DFT (r2SCAN) predicts that hexagonal SrRh6GeAs3 in P-6m2, no. 187 has a magnitude of the Ge quadrupole coupling constant of 4.97 MHz, a highest Ge NQR frequency of 0.828 MHz, a V_zz(As) of 4.88 ×10²¹ V/m², a quadrupole asymmetry parameter for arsenic of 0.84, a magnitude of the As quadrupole coupling constant of 36.7 MHz and a highest As NQR frequency of 20.4 MHz.
r2SCAN+rVV10 predicts that monoclinic Mg2In3Bi2 in C2/m, no. 12 has a magnitude of the Bi quadrupole coupling constant of 283 MHz and a highest Bi NQR frequency of 45.8 MHz.
DFT (r2SCAN) predicts that orthorhombic Hf2TiN3 in Immm, no. 71 has a magnitude of the Ti quadrupole coupling constant of 7.67 MHz and a highest Ti NQR frequency of 1.64 MHz.
DFT (r2SCAN) gives MnNiRhPt in Pmmm a magnitude of the Ni quadrupole coupling constant of 5.13 MHz, a highest Ni NQR frequency of 2.74 MHz, a V_zz(Rh) of -3.13 ×10²¹ V/m² and a quadrupole asymmetry parameter for rhodium of 0.37.
DFT (r2SCAN) gives tetragonal ordered Hg0.5Zn0.5S in P-4m2, no. 115 a magnitude of the S quadrupole coupling constant of 1.95 MHz and a highest S NQR frequency of 1.03 MHz.
DFT (r2SCAN) predicts that tetragonal LaNiRhGe2 in P4/nmm, no. 129 has a magnitude of the Ni quadrupole coupling constant of 6.34 MHz, a highest Ni NQR frequency of 3.17 MHz, a V_zz(Rh) of 0.50 ×10²¹ V/m² and a quadrupole asymmetry parameter for rhodium of 0.00.
DFT (r2SCAN) predicts that tetragonal CrCo2ZnN in P4/mmm, no. 123 has a magnitude of the Co quadrupole coupling constant of 37.3 MHz, a highest Co NQR frequency of 7.99 MHz, a V_zz(Zn) of 1.06 ×10²¹ V/m², a quadrupole asymmetry parameter for zinc of 0.00, a magnitude of the Zn quadrupole coupling constant of 3.12 MHz and a highest Zn NQR frequency of 0.935 MHz.
DFT (r2SCAN) gives monoclinic CsH5I2O6F4 in P21/c, no. 14 a magnitude of the I quadrupole coupling constant of 1132 MHz and a highest I NQR frequency of 310 MHz.
DFT (r2SCAN) gives K2NiF4-type Sr2RuO4 a magnitude of the Ru quadrupole coupling constant of 32.3 MHz and a highest Ru NQR frequency of 9.68 MHz.
DFT (r2SCAN) gives orthorhombic Sc2TiPt3 in Immm, no. 71 a magnitude of the Ti quadrupole coupling constant of 14.5 MHz and a highest Ti NQR frequency of 3.09 MHz.
DFT (r2SCAN) gives orthorhombic HfZr2Sb3 in Cmcm, no. 63 a magnitude of the Zr quadrupole coupling constant of 10.8 MHz and a highest Zr NQR frequency of 2.95 MHz.
DFT (r2SCAN) predicts that rhombohedral NaBaY(BO3)2 in R-3, no. 148 has a magnitude of the Ba quadrupole coupling constant of 62.1 MHz and a highest Ba NQR frequency of 31.1 MHz.
DFT (r2SCAN) predicts that tetragonal NaBaZr2F11 in I41/a, no. 88 has a magnitude of the Ba quadrupole coupling constant of 33.7 MHz, a highest Ba NQR frequency of 19.3 MHz, a V_zz(Zr) of 8.17 ×10²¹ V/m², a quadrupole asymmetry parameter for zirconium of 0.33, a magnitude of the Zr quadrupole coupling constant of 34.8 MHz and a highest Zr NQR frequency of 10.2 MHz.
DFT (r2SCAN) gives tetragonal CaPt3As in P4/nmm, no. 129 a magnitude of the As quadrupole coupling constant of 28.2 MHz and a highest As NQR frequency of 14.1 MHz.
DFT (r2SCAN) predicts that CaGd2B10O19 in C2 has a magnitude of the Gd quadrupole coupling constant of 465 MHz and a highest Gd NQR frequency of 239 MHz.
r2SCAN+U gives triclinic K2ZnPu3O12 in P-1, no. 2 a magnitude of the Zn quadrupole coupling constant of 8.38 MHz and a highest Zn NQR frequency of 2.42 MHz.
DFT (r2SCAN) gives La2Pd5Zn4 in Fmmm a magnitude of the Zn quadrupole coupling constant of 20.9 MHz and a highest Zn NQR frequency of 6.23 MHz.
DFT (r2SCAN) predicts that monoclinic Cu2C5NH4SCl in Pc, no. 7 has a magnitude of the S quadrupole coupling constant of 28.6 MHz, a highest S NQR frequency of 14.6 MHz, a V_zz(Cl) of 7.31 ×10²¹ V/m², a quadrupole asymmetry parameter for chlorine of 0.77, a magnitude of the Cl quadrupole coupling constant of 14.4 MHz and a highest Cl NQR frequency of 7.90 MHz.
r2SCAN+U gives triclinic SrMgFe(PO4)2 in P-1, no. 2 a magnitude of the Mg quadrupole coupling constant of 9.75 MHz, a highest Mg NQR frequency of 2.92 MHz, a V_zz(Fe) of 16.1 ×10²¹ V/m² and a quadrupole asymmetry parameter for iron of 0.41.
DFT (r2SCAN) gives hexagonal Ba5In2Al2IrO13Cl in P63/mmc, no. 194 a magnitude of the Al quadrupole coupling constant of 5.64 MHz, a highest Al NQR frequency of 1.69 MHz, a V_zz(Cl) of 0.57 ×10²¹ V/m², a quadrupole asymmetry parameter for chlorine of 0.00, a magnitude of the Cl quadrupole coupling constant of 1.13 MHz and a highest Cl NQR frequency of 0.564 MHz.
DFT (r2SCAN) gives orthorhombic BiTaW2O10 in Amm2, no. 38 a magnitude of the Ta quadrupole coupling constant of 2263 MHz, a highest Ta NQR frequency of 468 MHz, a V_zz(W) of 41.6 ×10²¹ V/m² and a quadrupole asymmetry parameter for tungsten of 0.40.
DFT (r2SCAN) predicts that tetragonal Pd7InGe2 in I4/mmm, no. 139 has a magnitude of the Ge quadrupole coupling constant of 2.39 MHz and a highest Ge NQR frequency of 0.398 MHz.
DFT (r2SCAN) predicts that Sc3Ni4Ge2Si2 in Immm has a magnitude of the Ge quadrupole coupling constant of 45.1 MHz, a highest Ge NQR frequency of 7.50 MHz, a V_zz(Si) of 2.27 ×10²¹ V/m² and a quadrupole asymmetry parameter for silicon of 0.92.
DFT (r2SCAN) gives rhombohedral La2Pd6GeB in R-3m, no. 166 a magnitude of the Pd quadrupole coupling constant of 166 MHz, a highest Pd NQR frequency of 47.5 MHz, a V_zz(Ge) of -6.78 ×10²¹ V/m², a quadrupole asymmetry parameter for germanium of 0.00, a magnitude of the Ge quadrupole coupling constant of 32.1 MHz and a highest Ge NQR frequency of 5.36 MHz.
r2SCAN+U gives rhombohedral Ba2MnB6O12 in R-3, no. 148 a magnitude of the Mn quadrupole coupling constant of 17.8 MHz, a highest Mn NQR frequency of 5.34 MHz, a V_zz(B) of 2.56 ×10²¹ V/m², a quadrupole asymmetry parameter for boron of 0.66, a magnitude of the B quadrupole coupling constant of 2.51 MHz and a highest B NQR frequency of 1.34 MHz.
DFT (r2SCAN) predicts that tetragonal Sc2RuCu in P4/mmm, no. 123 has a magnitude of the Ru quadrupole coupling constant of 96.6 MHz, a highest Ru NQR frequency of 29.0 MHz, a V_zz(Cu) of 0.88 ×10²¹ V/m², a quadrupole asymmetry parameter for copper of 0.00, a magnitude of the Cu quadrupole coupling constant of 4.70 MHz and a highest Cu NQR frequency of 2.35 MHz.
DFT (r2SCAN) predicts that monoclinic Mg2Pd8Bi in C2/m, no. 12 has a magnitude of the Bi quadrupole coupling constant of 215 MHz and a highest Bi NQR frequency of 35.8 MHz.
DFT (r2SCAN) gives TiPd8In2 in C2/m a magnitude of the In quadrupole coupling constant of 86.6 MHz and a highest In NQR frequency of 14.4 MHz.
DFT (r2SCAN) predicts that orthorhombic Li2CaSi in Pmmn, no. 59 has a magnitude of the Ca quadrupole coupling constant of 1.35 MHz, a highest Ca NQR frequency of 0.285 MHz, a V_zz(Si) of 0.92 ×10²¹ V/m² and a quadrupole asymmetry parameter for silicon of 0.63.
r2SCAN+rVV10 predicts that orthorhombic Rb2LiSb in Cmcm, no. 63 has a magnitude of the Li quadrupole coupling constant of 0.361 MHz, a highest Li NQR frequency of 0.181 MHz, a V_zz(Sb) of 2.74 ×10²¹ V/m², a quadrupole asymmetry parameter for antimony of 0.24, a magnitude of the Sb quadrupole coupling constant of 36.0 MHz and a highest Sb NQR frequency of 10.7 MHz.
DFT (r2SCAN) predicts that BaMg2Ge2 in I4/mmm has a magnitude of the Mg quadrupole coupling constant of 0.924 MHz, a highest Mg NQR frequency of 0.277 MHz, a V_zz(Ge) of 12.6 ×10²¹ V/m², a quadrupole asymmetry parameter for germanium of 0.00, a magnitude of the Ge quadrupole coupling constant of 59.7 MHz and a highest Ge NQR frequency of 9.94 MHz.
r2SCAN+rVV10 predicts that ZrTaTe4 in P-3m1 has a magnitude of the Ta quadrupole coupling constant of 1541 MHz and a highest Ta NQR frequency of 330 MHz.